Computed values

formula	symmetry	case	functional	density of states N(E) averaged over approximately EF ± 0.4 eV [states/eV per atom]
CaTl3 intermetallic	Pm-3m	neutral Tl on the Ca site, cell size N_atoms = 32	DFT (LDA)	0.534
La3Se4 (lanthanum selenide)	I-43d	Se-site P, 12.5% P-doped	DFT (r2SCAN)	0.570